DFT (r2SCAN) gives Rh₂MgTe₄ in C2/m, No. 12 a density of 6.72 g/cm³, an energy above competing phases of 177 meV/atom, a cohesive energy of 3.54 eV/atom and a states at Fermi level of 0.59 per eV per atom.
DFT (r2SCAN) predicts that Al₂MgTe₄ in I4̄, No. 82 has a volume of 33 Å³ per atom.
DFT (r2SCAN) predicts that SrFeSbO5 in P-1 has a formation energy of -2.1 eV per atom.
r2SCAN+rVV10 predicts that ZnLaCa₂ in I4/mmm, No. 139 has a bulk modulus of 28 GPa.